Simulation summary

r²SCAN predicts that orthorhombic TiTaNbC3 [Imm2, orthorhombic] has an atomic volume of 10.8 Å³ per atom.
HSEsol gives tetragonal LiCuCdSiSe4 [I-4, tetragonal] an atomic volume of 22.5 Å³ per atom.
r²SCAN predicts that tetragonal LaPdGeO [P4/nmm, tetragonal] has an atomic volume of 18.9 Å³ per atom.
r²SCAN+rVV10 gives B8 BeTe an atomic volume of 19.2 Å³ per atom.
r²SCAN predicts that orthorhombic NdCuO3 [Pbcm, orthorhombic] has an atomic volume of 13.3 Å³ per atom.
r²SCAN+rVV10 predicts that trigonal Sr7Mg2Sb2Te6 [P-3m1, trigonal] has an atomic volume of 35.4 Å³ per atom.
r²SCAN gives hexagonal CsNa2CaPt6B2 [P6/mmm, hexagonal] an atomic volume of 18.3 Å³ per atom.
r²SCAN+rVV10 predicts that triclinic CsSeS3 [P1, triclinic] has an atomic volume of 31.7 Å³ per atom.
r²SCAN gives monoclinic In5As4P [Cm, monoclinic] an atomic volume of 27.9 Å³ per atom.
r²SCAN predicts that Zn5O4F2 [Pnnm] has an atomic volume of 11.5 Å³ per atom.
r²SCAN gives monoclinic BaSnO2 [C2/c, monoclinic] an atomic volume of 19.2 Å³ per atom.
r²SCAN+rVV10 predicts that orthorhombic Ra3SnSi3Se [Pnma, orthorhombic] has an atomic volume of 34.8 Å³ per atom.
r²SCAN gives monoclinic LiLa3Ta2O8F4 [C2/c, monoclinic] an atomic volume of 13.8 Å³ per atom.
r²SCAN predicts that LaPtCu4 [F-43m] has an atomic volume of 15.3 Å³ per atom.
r²SCAN gives trigonal ZrGe2O6 [P-31m, trigonal] an atomic volume of 10.4 Å³ per atom.
r²SCAN predicts that trigonal Li9Ni8Al19 [P-31m, trigonal] (treated as non-magnetic) has an atomic volume of 12.7 Å³ per atom.